First-principles data

DFT-HSE06 run on zirconium(IV) silicate (I41/amd), wavelength: 589 finished: refractive index n at 589 nm from the HSE06 band structure = 1.89, birefringence at 589 nm from the HSE06 band structure = 0.058
DFT-HSE06 run on AgZnInTe3 (I-42d) finished: ΔHf = -0.47 eV per atom
DFT-r2SCAN run on Fe5Ni3 (P4/mmm) finished: average volume per atom = 11.4 Å^3/atom
DFT-r2SCAN run on Ag2HgGeTeSe3 (Cm), neutral Ag vacancy, Ag-rich finished: defect formation enthalpy ΔHf = 0.47 eV
the study of doping limits (r2SCAN+rVV10, against HSE06's band edges) run on orpiment (arsenious sulfide) finished: n-type doping limit below the conduction band minimum = 0.38 eV, VBM-referenced Fermi energy at the hole-doping limit = 0.07 eV
DFT-r2SCAN run on ZnBe2S3 (Cmc21) finished: high-frequency dielectric constant ε∞ (r2SCAN) = 5.16
DFT-r2SCAN run on 6H-perovskite Ba3CeRu2O9(10-11) finished: work function φ = 2.44 eV
DFT-r2SCAN run on LiSr2Ga7 (P-4m2), (112) surface finished: surface energy per unit area = 0.78 J/m2
r2SCANh run on Ca16AlGe15O48 (P-1) finished: calculated density = 5.11 g/cc, formation energy with respect to competing phases = 84 meV atom⁻¹
r2SCAN+rVV10 run on Mn7GeN2(2 1 0) (Fm-3m) finished: surface energy per unit area = 1.66 J/m2
RPBE run on Gd2Ni2Al (Immm), (112) surface, slab: large finished: hydrogen adsorption energy calculated with the RPBE functional = -0.57 eV, E_ads of CO (RPBE) = -1.516 eV, RPBE ΔΔE_ads (H − CO) = 0.95 eV
DD-RSH-CAM with spin-orbit coupling run on ordered Mg0.25Cd0.75S (P-43m) finished: calculated band gap = 3.31 eV
DFT-r2SCAN run on LaIrIn4 (Cmcm) finished: modulus of rigidity = 34 GPa, Young's modulus = 89 GPa
DFT-r2SCAN run on Rb2CdSiSe4 (I-42m) finished: average volume per atom = 29.5 Å^3/atom
DFT-r2SCAN run on V3Te4 (C2/m) finished: calculated band gap = 0.00 eV
DFT-r2SCAN run on S12A7(1 0 0) (I-4) finished: IP = 4.87 eV
DFT-PBEsol run on Sc2OsIr (Fm-3m) finished: modulus of rigidity = 86 GPa, Young's modulus = 224 GPa
DFT-r2SCAN run on ScAu2(2 1 1) (I4/mmm) finished: surface energy per unit area = 1.49 J/m2
DFT-r2SCAN run on LuYRh8B8(0 0 1) (P-4m2) (remark: on (001), nearest to Rh and Y) finished: r2SCAN dissociative adsorption energy of CH4 (adjacent fragments) = 0.38 eV
DFT-r2SCAN run on BaCa2O3 (P-3m1) (remark: without LO-TO splitting) finished: highest-frequency Γ mode without LO–TO splitting = 490 1/cm
DFT (LDA) run on YNi4As2 (P42/mnm) finished: average volume per atom = 13.2 Å^3/atom
r2SCAN+rVV10 run on AlSiTe (R-3m) finished: ΔHf = -0.29 eV per atom
an optimally tuned hybrid (PBE-based) run on ordered AgGa0.5Al0.5O2 (P-3m1) finished: short-range HFX fraction αSR (tuned) = 32.5 %, second central moment of the Wannier function used in the tuning procedure = 0.92 Å²
DFT-r2SCAN run on Hf7Nb (P-6m2), no spin finished: calculated density = 12.81 g/cc, energy of cohesion = 6.36 eV per atom, D(EF) = 0.968 per eV per atom